* platinum ditelluride/bismuth telluride van der Waals heterostructure: r2SCAN+rVV10 with HSE06 band edges (remark: unreliable, as it has next to no gap) barrier height for electrons going from Bi2Te3 to PtTe2 1.03 eV
* MoSTe/WTeSe van der Waals heterostructure: r2SCAN+rVV10 with HSE06 band edges barrier height for electrons going from WTeSe to MoSTe 0.588 eV
* bismuth triiodide/molybdenum disulfide van der Waals heterostructure: r2SCAN+rVV10 with HSE06 band edges barrier height for electrons going from MoS2 to BiI3 -0.494 eV
* tungsten disulfide/WSTe van der Waals heterostructure: r2SCAN+rVV10 with HSE06 band edges barrier height for electrons going from WSTe to WS2 -0.782 eV
* MoSeTe/platinum disulfide van der Waals heterostructure: r2SCAN+rVV10 with HSE06 band edges barrier height for electrons going from PtS2 to MoSeTe 0.757 eV
* PtSeTe/Mo0.5W0.5S2 van der Waals heterostructure: r2SCAN+rVV10 with HSE06 band edges barrier height for electrons going from Mo0.5W0.5S2 to PtSeTe 0.230 eV
* MoSTe on Bi2Te3: r2SCAN+rVV10 with HSE06 band edges (remark: unreliable, as it has next to no gap) barrier height for electrons going from Bi2Te3 to MoSTe 1.65 eV
* platinum diselenide/In2Se3-oct van der Waals heterostructure: r2SCAN+rVV10 with HSE06 band edges barrier height for electrons going from In2Se3-oct to PtSe2 1.18 eV
* molybdenum ditelluride/Mo0.5W0.5S2 van der Waals heterostructure: r2SCAN+rVV10 with HSE06 band edges barrier height for electrons going from Mo0.5W0.5S2 to MoTe2 0.241 eV
* germanium monosulfide/MoTeS van der Waals heterostructure: r2SCAN+rVV10 with HSE06 band edges barrier height for electrons going from MoTeS to GeS 1.52 eV
* ZrSeS/PtSTe van der Waals heterostructure: r2SCAN+rVV10 with HSE06 band edges (remark: unreliable, as it has next to no gap) barrier height for electrons going from PtSTe to ZrSeS -0.917 eV
* boron nitride/copper tungsten sulfide van der Waals heterostructure: r2SCAN+rVV10 with HSE06 band edges barrier height for electrons going from Cu2WS4 to BN 2.84 eV
* boron nitride/hafnium diselenide van der Waals heterostructure: r2SCAN+rVV10 with HSE06 band edges barrier height for electrons going from HfSe2 to BN 3.72 eV
* platinum disulfide/zirconium disulfide van der Waals heterostructure: r2SCAN+rVV10 with HSE06 band edges barrier height for electrons going from ZrS2 to PtS2 0.711 eV
* MoSeTe/PtTeS van der Waals heterostructure: r2SCAN+rVV10 with HSE06 band edges (remark: unreliable, as it has next to no gap) barrier height for electrons going from PtTeS to MoSeTe 1.49 eV
* tin diselenide/indium monoselenide van der Waals heterostructure: r2SCAN+rVV10 with HSE06 band edges barrier height for electrons going from InSe to SnSe2 -0.952 eV
* titanium nitride bromide/hafnium nitride chloride van der Waals heterostructure: r2SCAN+rVV10 with HSE06 band edges barrier height for electrons going from HfNCl to TiNBr -1.26 eV
* GaS on TeO2: r2SCAN+rVV10 with HSE06 band edges barrier height for electrons going from TeO2 to GaS -0.576 eV
* BiBrTe/germanium monohydride van der Waals heterostructure: r2SCAN+rVV10 with HSE06 band edges barrier height for electrons going from GeH to BiBrTe -1.35 eV
* PdSe2 on In2Se3-tet: r2SCAN+rVV10 with HSE06 band edges barrier height for electrons going from In2Se3-tet to PdSe2 0.324 eV
* SrFI/palladium disulfide van der Waals heterostructure: r2SCAN+rVV10 with HSE06 band edges barrier height for electrons going from PdS2 to SrFI 2.18 eV
* cadmium bromide/molybdenum ditelluride van der Waals heterostructure: r2SCAN+rVV10 with HSE06 band edges barrier height for electrons going from MoTe2 to CdBr2 0.178 eV
* bismuth triiodide/tin monosulfide van der Waals heterostructure: r2SCAN+rVV10 with HSE06 band edges barrier height for electrons going from SnS to BiI3 -1.63 eV
* zirconium trisulfide/indium monoselenide van der Waals heterostructure: r2SCAN+rVV10 with HSE06 band edges barrier height for electrons going from InSe to ZrS3 -0.508 eV